{"formula": "K3RbCdAs2", "sg": "R3m, rhombohedral", "xc": "GGA-PBEsol", "θ_D^el [K]": 159.4}
{"formula": "ZrTa3B4", "sg": "Pmm2, orthorhombic", "xc": "GGA-PBEsol", "θ_D^el [K]": 591.1}
{"formula": "BaPb2Te3", "sg": "P-3m1, trigonal", "xc": "GGA-PBEsol", "θ_D^el [K]": 174.6}
{"formula": "Hg3Zn2S5", "sg": "Imm2", "xc": "GGA-PBEsol", "θ_D^el [K]": 215.7}
{"formula": "Ca2Rh", "sg": "I4/mmm, tetragonal", "xc": "GGA-PBEsol", "θ_D^el [K]": 231.3}
{"formula": "Ta3VW4", "sg": "Cmmm, orthorhombic", "xc": "GGA-PBEsol", "θ_D^el [K]": 273.6}
{"formula": "Sc2AsPSe8", "sg": "C2, monoclinic", "xc": "rVV10", "θ_D^el [K]": 211.1}
{"formula": "HfAgGa", "sg": "P-6m2, hexagonal", "xc": "GGA-PBEsol", "θ_D^el [K]": 303.2}
{"formula": "InB6P7", "sg": "Imm2", "xc": "MACE-MPA-0 (machine-learned potential)", "θ_D^el [K]": 568.2}
{"formula": "SnZn3TeSe3", "sg": "Pm", "xc": "GGA-PBEsol", "θ_D^el [K]": 162.3}
{"formula": "Fr2MoOCl5", "sg": "I4mm", "xc": "GGA-PBEsol", "θ_D^el [K]": 118.4}
{"formula": "NaLiMgTe2", "sg": "P3m1, trigonal", "xc": "GGA-PBEsol", "θ_D^el [K]": 208.0}
{"formula": "FrScSe2", "sg": "R-3m, rhombohedral", "xc": "HISS", "θ_D^el [K]": 226.3}
{"formula": "Ga4Al3N5As2", "sg": "Cm, monoclinic", "xc": "PET-MAD-S 1.6 (machine-learned potential)", "θ_D^el [K]": 539.3}
{"formula": "BaRaPd2O6", "sg": "P3m1", "xc": "HSE06", "θ_D^el [K]": 263.7}
{"formula": "Na2InSbBr6", "sg": "R3, rhombohedral", "xc": "GGA-PBEsol", "θ_D^el [K]": 118.9}